formula & space group & lab value & functional & calculated band gap [eV] \\
\hline
ZnTaNbO6 & Pbcn & - & hybrid DFT (HSE06) & 4.44 \\
Sc2PtSi6 & Cmmm & - & DFT (r2SCAN) & 0.00 \\
CsLiCa2Re2O10 & P4/nmm & - & hybrid DFT (HSE06) & 3.22 \\
Ba$_{4}$Ca$_{8}$F$_{3}$H$_{21}$ & P$\bar{6}$2m & - & DFT (r2SCAN) & 3.35 \\
Ba2CaO3 & P-3m1 & - & hybrid DFT (HSE06) & 3.66 \\
CdMg$_{11}$N$_{4}$P$_{4}$ & Cm & - & DFT (r2SCAN) & 1.75 \\
CsHf$_{6}$N$_{8}$ & P$\bar{3}$m1 & - & hybrid DFT (HSE06) & 0.00 \\
BRu$_{3}$ & P$\bar{3}$1m & - & DFT (r2SCAN) & 0.00 \\
Ni$_{4}$Pd$_{4}$W$_{3}$ & Immm & - & DFT (r2SCAN) & 0.00 \\
Ca2SeS & P-4m2 & - & r²SCAN+rVV10 & 3.46 \\
La$_{4}$O$_{7}$Pd & C2/m & - & hybrid DFT (HSE06) & 2.22 \\
BrGeP & Pnnm & - & hybrid DFT (HSE06) & 2.70 \\
O$_{7}$SnV$_{2}$ & Pa$\bar{3}$ & - & hybrid DFT (HSE06) & 4.27 \\
ZnSb2F8 & C2/m & - & hybrid DFT (HSE06) & 5.77 \\
In5Os(BO3)6 & P-1 & - & hybrid DFT (HSE06) & 2.22 \\
GeN$_{2}$O$_{2}$Zn$_{3}$ & Pmc2$_{1}$ & - & hybrid DFT (HSE06) & 2.44 \\
Ga$_{2}$O$_{4}$Sr & P2$_{1}$ & Ga2O4Sr (phase not stated): optical gap 4.7 eV (optical absorption) & hybrid DFT (HSE06) & 4.81 \\
MgO$_{14}$Rb$_{3}$Rh$_{3}$Sn$_{3}$ & P1 & - & hybrid DFT (HSE06) & 1.00 \\
LaO$_{8}$RuSr$_{3}$Zn & Amm2 & - & DFT (r2SCAN) & 1.41 \\
BSb & F$\bar{4}$3m & - & hybrid DFT (HSE06) & 1.23 \\
Mo$_{3}$Nb$_{2}$O$_{14}$ & Imm2 & - & DD-r²SCANH with spin-orbit coupling & 3.01 \\
MgZnTe2 & I-42d & - & DD-r²SCANH with spin-orbit coupling & 2.95 \\
Cs$_{20}$Cu$_{8}$MoNa$_{2}$Nb$_{8}$Te$_{40}$Ti & C2 & - & r²SCAN+rVV10 & 0.73 \\
KBa23Bi15O60(SO4) & R3m & - & DFT (r2SCAN) & 1.93 \\